Task: estimate the r2SCAN meta-GGA result for EuFe2Si2 [I4/mmm, tetragonal].
Answer: mean Bader effective charge QB of Eu 1.32 e, mean Bader effective charge QB of Fe 0.02 e and mean Bader effective charge QB of Si -0.68 e

Task: estimate the r2SCAN meta-GGA result for LaScSi [I4/mmm, tetragonal].
Answer: mean Bader effective charge QB of La 1.21 e, mean Bader effective charge QB of Sc 1.01 e and mean Bader effective charge QB of Si -2.22 e

Task: estimate the r2SCAN meta-GGA result for Ca4Zr3TaN8 [R-3m, rhombohedral].
Answer: mean Bader effective charge QB of Ca 1.40 e, mean Bader effective charge QB of Zr 2.27 e, mean Bader effective charge QB of Ta 2.46 e and mean Bader effective charge QB of N -1.86 e

Q: What does r2SCAN+U give for NiV2O6 [Amm2]?
A: The mean Bader effective charge QB of Ni is 1.44 e, the mean Bader effective charge QB of V is 2.31 e and the mean Bader effective charge QB of O is -1.01 e.

Task: estimate the r2SCAN+rVV10 result for Cs2SrCu2I6 [C2/m, monoclinic].
Answer: mean Bader effective charge QB of Cs 0.85 e, mean Bader effective charge QB of Sr 1.52 e, mean Bader effective charge QB of Cu 0.35 e and mean Bader effective charge QB of I -0.65 e

Q: What does r2SCAN meta-GGA give for Ti2Ni3In2 [R-3m, rhombohedral]?
A: The mean Bader effective charge QB of Ti is 1.37 e, the mean Bader effective charge QB of Ni is -0.95 e and the mean Bader effective charge QB of In is 0.06 e.

Q: What does r2SCAN+rVV10 give for Rb2Cd3Cl8 [C2/m, monoclinic]?
A: The mean Bader effective charge QB of Rb is 0.88 e, the mean Bader effective charge QB of Cd is 1.23 e and the mean Bader effective charge QB of Cl is -0.68 e.

Q: What does r2SCAN meta-GGA give for BaNi3 [P6_3/mmc, hexagonal]?
A: The mean Bader effective charge QB of Ba is 1.16 e and the mean Bader effective charge QB of Ni is -0.39 e.

Q: What does r2SCAN meta-GGA give for Y3Mg3Rh2Ag [P-62m]?
A: The mean Bader effective charge QB of Y is 1.56 e, the mean Bader effective charge QB of Mg is 1.33 e, the mean Bader effective charge QB of Rh is -2.88 e and the mean Bader effective charge QB of Ag is -2.91 e.

Q: What does r2SCAN meta-GGA give for Ir2MoGa [P4/mmm, tetragonal]?
A: The mean Bader effective charge QB of Ir is -0.88 e, the mean Bader effective charge QB of Mo is 0.97 e and the mean Bader effective charge QB of Ga is 0.78 e.

Task: estimate the r2SCAN meta-GGA result for Sc5PdGa2 [I4/mcm, tetragonal].
Answer: mean Bader effective charge QB of Sc 1.37 e, mean Bader effective charge QB of Pd -2.85 e and mean Bader effective charge QB of Ga -1.99 e

Task: estimate the r2SCAN meta-GGA result for Sr6Mg7H26 [C2/m].
Answer: mean Bader effective charge QB of Sr 1.53 e, mean Bader effective charge QB of Mg 1.66 e and mean Bader effective charge QB of H -0.80 e

Q: What does r2SCAN+rVV10 give for Ba4AgGaS6 [P21/c]?
A: The mean Bader effective charge QB of Ag is 0.29 e, the mean Bader effective charge QB of Ba is 1.47 e, the mean Bader effective charge QB of Ga is 1.25 e and the mean Bader effective charge QB of S is -1.24 e.

Task: estimate the r2SCAN+U result for Sr2NpTiO6 [C2/m].
Answer: mean Bader effective charge QB of Sr 1.62 e, mean Bader effective charge QB of Np 2.44 e, mean Bader effective charge QB of Ti 2.39 e and mean Bader effective charge QB of O -1.34 e

Q: What does r2SCAN meta-GGA give for HfZr2Rh5 [Pbam, orthorhombic]?
A: The mean Bader effective charge QB of Hf is 1.68 e, the mean Bader effective charge QB of Zr is 1.70 e and the mean Bader effective charge QB of Rh is -1.02 e.

Q: What does r2SCAN meta-GGA give for ScNb3(PO4)6 [R3]?
A: The mean Bader effective charge QB of Sc is 2.25 e, the mean Bader effective charge QB of Nb is 3.04 e, the mean Bader effective charge QB of P is 3.92 e and the mean Bader effective charge QB of O is -1.45 e.

Task: estimate the r2SCAN+rVV10 result for Rb4SnGeSe6 [P1, triclinic].
Answer: mean Bader effective charge QB of Rb 0.82 e, mean Bader effective charge QB of Sn 1.25 e, mean Bader effective charge QB of Ge 1.03 e and mean Bader effective charge QB of Se -0.92 e

Q: What does r2SCAN meta-GGA give for Ac2SnS5 [Pbam, orthorhombic]?
A: The mean Bader effective charge QB of Ac is 2.08 e, the mean Bader effective charge QB of Sn is 1.63 e and the mean Bader effective charge QB of S is -1.16 e.

Task: estimate the r2SCAN meta-GGA result for BiCoSe [Pmn2_1, orthorhombic].
Answer: mean Bader effective charge QB of Bi 0.40 e, mean Bader effective charge QB of Co 0.20 e and mean Bader effective charge QB of Se -0.60 e

Q: What does r2SCAN+rVV10 give for Sn4GeSe5 [I4, tetragonal]?
A: The mean Bader effective charge QB of Sn is 0.91 e, the mean Bader effective charge QB of Ge is 0.69 e and the mean Bader effective charge QB of Se is -0.87 e.

Task: estimate the r2SCAN meta-GGA result for V2Se3 [P-1].
Answer: mean Bader effective charge QB of V 1.36 e and mean Bader effective charge QB of Se -0.91 e

Task: estimate the r2SCAN+rVV10 result for PtICl3 [C2/m, monoclinic].
Answer: mean Bader effective charge QB of Pt 0.68 e, mean Bader effective charge QB of I 0.41 e and mean Bader effective charge QB of Cl -0.37 e

Q: What does r2SCAN meta-GGA give for Y2Pd4InSi3 [P-4m2, tetragonal]?
A: The mean Bader effective charge QB of Y is 1.80 e, the mean Bader effective charge QB of Pd is -1.08 e, the mean Bader effective charge QB of In is 0.38 e and the mean Bader effective charge QB of Si is 0.11 e.

Task: estimate the r2SCAN meta-GGA result for Eu2VO4(CO3) [P-1, triclinic].
Answer: mean Bader effective charge QB of Eu 1.98 e, mean Bader effective charge QB of V 2.23 e, mean Bader effective charge QB of C 2.38 e and mean Bader effective charge QB of O -1.22 e

Q: What does r2SCAN+rVV10 give for lanthanum diselenide (LaSe2) [P4bm, tetragonal]?
A: The mean Bader effective charge QB of La is 1.83 e and the mean Bader effective charge QB of Se is -0.92 e.

Task: estimate the r2SCAN meta-GGA result for Mg2Au3Zn5 [Cmc2_1, orthorhombic].
Answer: mean Bader effective charge QB of Mg 1.61 e, mean Bader effective charge QB of Au -1.43 e and mean Bader effective charge QB of Zn 0.22 e

Q: What does r2SCAN meta-GGA give for Gd3NiPdAgIn3 [P-6, hexagonal]?
A: The mean Bader effective charge QB of Gd is 1.49 e, the mean Bader effective charge QB of Ni is -0.83 e, the mean Bader effective charge QB of Pd is -1.50 e, the mean Bader effective charge QB of Ag is -1.17 e and the mean Bader effective charge QB of In is -0.33 e.

Task: estimate the r2SCAN meta-GGA result for YMn6Ga2Sn4 [P6/mmm, hexagonal].
Answer: mean Bader effective charge QB of Y 1.61 e, mean Bader effective charge QB of Mn 0.27 e, mean Bader effective charge QB of Ga -0.78 e and mean Bader effective charge QB of Sn -0.42 e

Task: estimate the r2SCAN+rVV10 result for Li3CeSc2Te6 [C2/m, monoclinic].
Answer: mean Bader effective charge QB of Li 0.90 e, mean Bader effective charge QB of Ce 1.67 e, mean Bader effective charge QB of Sc 1.71 e and mean Bader effective charge QB of Te -1.30 e

Q: What does r2SCAN meta-GGA give for Y2Ni2Zn3 [C2/m, monoclinic]?
A: The mean Bader effective charge QB of Y is 1.56 e, the mean Bader effective charge QB of Ni is -0.98 e and the mean Bader effective charge QB of Zn is -0.38 e.

Task: estimate the r2SCAN meta-GGA result for V3CoNi4 [I4/mmm].
Answer: mean Bader effective charge QB of V 0.88 e, mean Bader effective charge QB of Co -0.23 e and mean Bader effective charge QB of Ni -0.60 e

Q: What does r2SCAN meta-GGA give for FeRh12B6 [Im-3, cubic]?
A: The mean Bader effective charge QB of Fe is 0.69 e, the mean Bader effective charge QB of Rh is -0.13 e and the mean Bader effective charge QB of B is 0.15 e.